| formula | space group | case | theory | remark | surface energy [J/m2] |
|---|---|---|---|---|---|
| ScZr5Zn4 | P4/mmm | (110) facet, 9.2 Å thick | GGA-PBEsol | - | 1.69 |
| K2AuAgO4 | Amm2 | (010) facet, 4.3 Å thick | HSEsol | doubtful: it includes the strain energy of another functional's geometry | 0.16 |
| Ag3Te2 | P-421m | (001) facet, 5.1 Å thick | MS-B86bl | doubtful: it includes the strain energy of another functional's geometry | 0.16 |
| Fr2MgF4 | I4/mmm | (100) facet, 10.5 Å thick | GGA-PBEsol | - | 0.32 |
| Cd3Zn3S4Se2 | C2 | (100) surface, 6.0 Å film | PET-OMAD-S (machine-learned potential) | - | 0.42 |
| Ta3Mo2Rh | Cmmm | (010) facet, 6.7 Å thick | vdW-DF-cx | doubtful: it includes the strain energy of another functional's geometry | 3.64 |
| uranium dodecaboride | Fm-3m | (001) facet, 3.7 Å thick | r²SCAN | - | 3.93 |
| YNi2In | P63/mmc | (10-10) facet, 7.5 Å thick | HSE | doubtful: it includes the strain energy of another functional's geometry | 1.59 |
| Cs2UI6 | P-3m1 | (10-10) facet, 14.3 Å thick | PET-OMat-S (machine-learned potential) | - | 0.04 |
| Pb2SnS2Te | P-3m1 | (10-10) surface, 7.4 Å film | GGA-PBEsol | - | 0.30 |
| CeSbTe | P4/nmm | (001) facet, 9.0 Å thick | DFT-LDA | doubtful: it includes the strain energy of another functional's geometry | 0.49 |
| NaCuC2 | P4/mmm | (110) facet, 7.9 Å thick | r²SCAN+rVV10 | doubtful: it includes the strain energy of another functional's geometry | 0.31 |